We ran ωB97M-V/SMD//B3LYP-D4 on Ge–Ge bond oxidation in GeH(GeH₃)F-GeH₃ (a germanium cluster model) by H₂O₂ in aqueous solution (3 more waters included explicitly, 1 mol dm⁻³ etchant, oxidation proceeds stepwise) (remark: this method missed its lab check; in ωB97M-V/SMD it lies below a neighboring minimum, so is no barrier from that side) and found that its ΔG‡(TS1) relative to separated reactants (Ge–O formation + 2 H transfers, 25 °C) is 69.3 kJ/mol.